Simulation summary

compound & symmetry & method & result \\
\hline
SnHgSe2 & R-3m & DFT (r2SCAN) & density of electronic states g(E) within roughly 0.2 eV on either side of the Fermi level 0.355 states/eV per atom; mean Fermi speed 6.768 10⁵ m/s \\
Co2Ni3Si10 & Immm & PET-OMat-S (machine-learned potential) & VRH shear modulus G 48.81 GPa; Young's modulus E in the Hill approximation 131.9 GPa; ν (Hill average) 0.351; longitudinal sound speed in the polycrystalline material 6.600 km/s; transverse elastic wave velocity in the polycrystal 3.159 km/s; Debye temperature from elastic constants 449.7 K \\